Computed values

HSE gives ordered K0.5Rb1.5Al2As2O in P1 an energy of mixing from Rb2Al2As2O and K2Al2As2O in the C2/m structure of 1.538 meV/atom.